Q: What does DFT-HSE06 give for the (101) surface of marcasite LiO2 [Pnnm] (ending in O over Li, from the bulk band edges)?
A: The ionization potential is 6.1 eV.

Q: What does DFT-r2SCAN give for the (001) surface of TcAl6 [Cmcm] (ending in 2 Al over Al and, on the other side, ending in Al over TcAl2)?
A: The mean surface energy is 1.53 J/m² and the mean tensile surface stress averaged over directions is 1.0 N/m.

Task: estimate the r²SCAN with HSE06 band edges result for a sulfur vacancy defect (v_S) in LaCuS2 [P21/c, #14] (site 4e at 0.42 0.12 0.72) (remark: further charges may be stable).
Answer: transition level above valence band (+2/0) 1.17 eV, transition level below conduction band (+2/0) 1.03 eV, transition level above valence band (0/-1) 1.84 eV, transition level below conduction band (0/-1) 0.35 eV, transition level above valence band (-1/-2) 1.99 eV and transition level below conduction band (-1/-2) 0.20 eV

Q: What does r²SCAN with HSE06 band edges give for a hydrogen interstitial defect (H_i) in Y4Si2O7S3 [I41/amd, #141]?
A: The transition level above valence band (+1/-1) is 2.23 eV and the transition level below conduction band (+1/-1) is 1.30 eV.

Q: What does r²SCAN+rVV10 give for a (110)-oriented AuNb4P2S20 surface [C2/c, #15] (2 S (out of 3 S) termination above P (out of Au2P2) and S)?
A: The work function is 5.5 eV.

Task: estimate the DFT-r2SCAN result for a (010)-oriented Mg8Ir2Au surface [C2/m, #12] (Mg8Ir2Au termination above Mg8Ir2Au).
Answer: surface energy 1.1 J/m2

Task: estimate the DFT-r2SCAN result for a (010)-oriented GaAl2As3 surface [Cc, #9] (GaAlAs2 termination above Al2As2, from the bulk band edges).
Answer: electron affinity 3.7 eV

Task: estimate the r²SCAN with HSE06 band edges result for dysprosium substituting for scandium (Dy_Sc) in ScWN3 [P21/m, #11].
Answer: unpaired electrons outside 4f shells (charge +1) 1 and unpaired electrons outside 4f shells (charge 0) 0.00